Computed values

Calculations on Ag_Ti in rutile (TiO2) (charge -2, spin 1/2, about C2h symmetry, nucleus: Ti with 6 O at 1.81 to 2.03 Å, 2.95 Å from the atom with the most spin, mean of 2 alike) with r2SCAN on HSE06 geometries (remark: hardly checked against measurements for such a metal; in a test radical the isotropic part was over 25% off the all-electron value) yield an isotropic ⁴⁷Ti hyperfine coupling a of 1.33 MHz and an axial ⁴⁷Ti hyperfine coupling b (A∥ = a + 2b) of 0.08 MHz.